Computed values

* Ta3W2Mo2P7 (space group #156): DFT (r2SCAN) lattice constant a 3.268 Å, lattice constant c 22.70 Å
* Zr4Se3Te5 (space group Pm), sheet, 2 layers: DFT-LDA density of states within about 0.2 eV of the Fermi level 0.219 states/eV per atom
* (110)-oriented CrRuIrGa surface (space group #216), 4.2 Å film: DFT-LDA (remark: not the ground state) net magnetic moment 0.0 μB per atom
* cubic Laves phase YCo2 (space group #227), Zr on the Y site, 1 in 8: SOGGA11 substitution energy -0.2 eV
* (110)-oriented CsMoO3 surface (space group #11), 8.0 Å film: DFT (r2SCAN) net magnetic moment 0.2 μB per atom
* CsCuBr3 (cesium copper tribromide) (space group #20), neutral Cu-site vacancy, 40-atom cell: r²SCAN+D3(BJ) largest spin moment on one atom 0.498 μB
* hexagonal yttrium disilicide, Al on the Si site, 1 in 24: rMS-RPBEl density of states within about 0.4 eV of the Fermi level 0.503 states/eV per atom
* Zr4N (space group Pm-3m), C substituting for N, 1 in 8: hybrid DFT (HSE06) density of states within about 0.4 eV of the Fermi level 0.701 states/eV per atom
* (10-10)-oriented FrKI2 surface (space group #166), 12.0 Å film: DFT (r2SCAN) ionization potential 4.6 eV
* (010)-oriented ScRhGe surface (space group #62), 8.2 Å film: DFT (PBEsol) work function 4.1 eV
* Ni5Si3 (space group #193), neutral Ni-site vacancy (5-fold site), 32-atom cell: HISS (remark: doubtful: the average over energy may be far from the value at the Fermi level itself, and can even change the other way) density of states within about 0.4 eV of the Fermi level 0.234 states/eV per atom
* Al4P3As (space group P-4m2), Sn substituting for Al (next to 4 P), 1 in 16: optB86b-vdW (remark: doubtful: it includes the strain energy of another functional's geometry) substitution energy 2.0 eV
* Ti3FeN (space group #63): DFT (PBEsol) (remark: without LO-TO splitting) highest zone-center phonon frequency 558 cm⁻¹
* MgCd2Cl6, neutral Cl vacancy (next to 1 Cd and 2 Mg) in a sheet, 27-atom cell: MS1 net spin moment of the cell 1 μB, largest spin moment on one atom 0.290 μB
* BaSc2Pt2 (space group I4/mmm), neutral Sc-on-Pt antisite, 25-atom cell, from the pure elements: r²SCAN+SOC (remark: doubtful: it includes the strain energy of another functional's geometry) formation energy 4.2 eV
* (010)-oriented Au3Sn2Sb surface (space group #15), 8.5 Å film: DFT (PBEsol) calculated band gap 0.0 eV